Compound, System, Theory, Remark, "Unsigned ¹¹⁵In QCC (C_Q), avg. of 33 In sites [MHz]", Smallest ¹¹⁵In NMR quadrupolar coupling magnitude C_Q among 33 sites where the atom in question is indium [MHz], "¹¹⁵In nuclear quadrupole coupling constant C_Q (absolute value, maximum over 33 indium sites) [MHz]", "¹¹⁵In NQCC (C_Q) magnitude scatter (1σ, N = 33 In sites) [MHz]", Mean absolute ¹¹⁵In NQCC (C_Q) for the 18 sites with 3 O in the first coordination shell [MHz]
reduced-density amorphous InGaZnO4 (ρ = 4.75 g cm⁻³), metal with a share of the trapped electrons at interstitial H (charge -1; with two electrons trapped on metals), HSE06 on r²SCAN geometries, "such values missed their lab check, which had only other elements; a learned potential made the glass; some sites may ionize in a larger cell; some sites include a lasting rearrangement of the glass; most sites are probably less stable than at charge +1", 330, 165, 518, 88, 336